- Ba3Bi2Sb4 (barium bismuth antimonide) (#12): r2SCAN+rVV10 unscreened plasma energy of free electrons 2.55 eV, least unscreened plasma energy over polarisations 1.15 eV, lowest plasmon 10.89 eV, sunlight absorbed by an opaque piece 52 %, daylight through a 10 nm film 31 %, width of hyperbolic range 0.00 eV
- Sr2Au4ZnSi3 (strontium gold zinc silicide) (#115): r²SCAN unscreened plasma energy of free electrons 5.13 eV, least unscreened plasma energy over polarisations 4.88 eV, lowest plasmon 13.28 eV, plasmonic quality −ε1/ε2 at 633 nm 0.10, sunlight absorbed by an opaque piece 38 %, daylight through a 10 nm film 28 %
- Hf2Ta2Pd intermetallic (#139): r²SCAN unscreened plasma energy of free electrons 4.87 eV, least unscreened plasma energy over polarisations 3.70 eV, lowest plasmon 19.80 eV, plasmonic quality −ε1/ε2 at 633 nm 0.00, sunlight absorbed by an opaque piece 38 %, daylight through a 10 nm film 20 %
- CaAuZnSi2 (calcium gold zinc silicide) (#119): r²SCAN unscreened plasma energy of free electrons 5.06 eV, least unscreened plasma energy over polarisations 4.51 eV, lowest plasmon 14.89 eV, sunlight absorbed by an opaque piece 48 %, daylight through a 10 nm film 30 %, width of hyperbolic range 0.00 eV